DFT results

[r2SCAN+rVV10 shifted to the HSE06 gap] SiSCl (space group P-1): n(0) = 1.93, ion-clamped dielectric constant = 3.73, refractive index at a wavelength of 589 nm = 1.98, long-wavelength Δn = 0.179, refractive-index anisotropy at 589 nm = 0.196, Abbe number V_d = 27
[r2SCAN meta-GGA] Cu4As (space group I4/m): 400–700 nm absorption cross section per volume of a sphere in water in the small-particle limit = 16 μm²/μm³, 700–1350 nm absorption cross section per volume of a sphere in water in the small-particle limit = 4.1 μm²/μm³
[r2SCAN+rVV10] C13H16N4O4S (space group P-1): calculated E_gap = 1.84 eV
[r2SCAN meta-GGA] monoclinic KH2PO4 (space group P21): energy above the convex hull = 0.0 meV/atom, E_coh = 4.49 eV atom⁻¹, mass density = 2.33 g cm⁻³ [measured: KH2PO4 (tetragonal, I-42d): density = 2.338 g/cm³ (single crystal)]
[r2SCAN meta-GGA] Y2Pt4Zn3 (space group Cmce): width of the energy range where the principal components of Re ε differ in sign = 0.00 eV, mean interband ε″ (800–2500 nm) = 49
[r2SCAN meta-GGA] UPtGe (space group Imm2): 400–700 nm absorption cross section per volume of a sphere in water in the small-particle limit = 13 μm²/μm³, 700–1350 nm absorption cross section per volume of a sphere in water in the small-particle limit = 4.3 μm²/μm³
[r2SCAN meta-GGA] TiSe (space group Pnma): average Bader volume of Ti = 11.2 Å^3, average Bader volume of Se = 23.9 Å^3
[r2SCAN+rVV10 shifted to the HSE06 gap] Tl3OF (space group P21/m): n(0) = 2.66, ion-clamped dielectric constant = 7.09, refractive index at a wavelength of 589 nm = 3.20, long-wavelength Δn = 0.270, refractive-index anisotropy at 589 nm = 0.460, direct absorption edge (α = 1 μm⁻¹) = 1.45 eV
[r2SCAN meta-GGA] Mg5CuAg4 (space group P4/mmm): plasma frequency ω_p = 8.20 eV, Fermi velocity v_F (rms) = 12.8 ×10⁵ m/s, electrical resistivity times electron MFP = 9.66 ×10⁻¹⁶ Ω m², ħω_p,min = 8.08 eV, largest intraband plasma frequency = 8.25 eV, resistivity–mean free path product along the best axis = 9.38 ×10⁻¹⁶ Ω m²
[r2SCAN meta-GGA] Cr2Ni5Ir2 (space group P-1): ΔH_f = -0.02 eV atom⁻¹
[r2SCAN meta-GGA] Sr2Au3Zn4Bi (space group P-4m2): Fermi-level density of states g(E_F) in the presence of SOC = 0.43 per eV per atom
[r2SCAN meta-GGA] BaAgF5 (space group C2/c): silver electric field gradient (V_zz) = -29.5 ×10²¹ V/m², EFG asymmetry parameter η at the Ag site = 0.04, barium electric field gradient (V_zz) = -9.22 ×10²¹ V/m², EFG asymmetry parameter η at the Ba site = 0.59, Ba quadrupolar coupling constant C_Q (absolute value) = 52.6 MHz, highest-frequency Ba NQR line = 27.8 MHz
[r2SCAN+rVV10] Nd3AgSiSe7 (space group P63): VB1–VB2 splitting = 0.00 eV
[r2SCAN+rVV10] Cs3IrBr7 (space group P4/mbm): average Bader volume of Cs = 39.1 Å^3, average Bader volume of Ir = 15.7 Å^3, average Bader volume of Br = 37.5 Å^3
[r2SCAN meta-GGA] TaNbRuPt (space group Pmmm): perceptual lightness L* = 81, CIELAB a* = -3, CIE 1976 b* coordinate = -2, CIELAB chroma C* = 3
[r2SCAN meta-GGA] LaMg2InSn (space group Cmcm): smallest magnesium–magnesium separation d_min = 2.94 angstrom, distance between the nearest magnesium and tin atoms = 2.98 angstrom, distance between the nearest indium and tin atoms = 3.07 angstrom, distance between the nearest lanthanum and tin atoms = 3.20 angstrom
[r2SCAN meta-GGA] YSc2Rh4Zn (space group R-3m): ΔH_f = -0.88 eV atom⁻¹
[r2SCAN meta-GGA] Au3In2Sb (space group Cmcm): smallest gold–gold separation d_min = 2.81 angstrom, distance between the nearest gold and antimony atoms = 2.81 angstrom, distance between the nearest gold and indium atoms = 2.84 angstrom
[r2SCAN meta-GGA] La3B4 (space group Immm): stiffness coefficient c44 = 18.7 GPa, stiffness coefficient c55 = 7.6 GPa, stiffness coefficient c66 = 36.3 GPa
[r2SCAN meta-GGA] Tl2PbPu3O12 (space group C2): conduction-band density-of-states effective mass = 11 mₑ, effective DOS N_c (T = 300 K) = 9.7e+20 cm⁻³, energy offset of the next same-spin conduction band = 0.00 eV, hole effective mass = 9.0 mₑ, effective hole mass for density of states calculations = 7.0 mₑ, N_v at 300 K = 4.7e+20 cm⁻³
[r2SCAN+rVV10] La8Sb4AsSe3 (space group R-3m): distance between the nearest lanthanum and arsenic atoms = 3.09 angstrom, distance between the nearest lanthanum and selenium atoms = 3.13 angstrom, distance between the nearest lanthanum and antimony atoms = 3.19 angstrom
[r2SCAN meta-GGA] LaPd2P2 (space group P4/nmm) (remark: metallic, and in good metals electrons carry most of the heat): bulk/shear modulus ratio = 2.51, longitudinal acoustic velocity = 5.13 km/s, shear wave velocity = 2.62 km/s, average acoustic velocity = 2.94 km/s, Debye characteristic temperature = 333 K, minimum lattice thermal conductivity = 0.84 W/(m·K)
[r2SCAN meta-GGA] Ca2PdZn2 (space group C2/c): mean atomic volume = 22.0 Å^3/atom
[r2SCAN meta-GGA] Pd6InAs (space group P4/mmm) (remark: metallic, and in good metals electrons carry most of the heat): bulk/shear modulus ratio = 3.68, longitudinal acoustic velocity = 4.52 km/s, shear wave velocity = 2.02 km/s, average acoustic velocity = 2.28 km/s, Debye characteristic temperature = 272 K, minimum lattice thermal conductivity = 0.77 W/(m·K)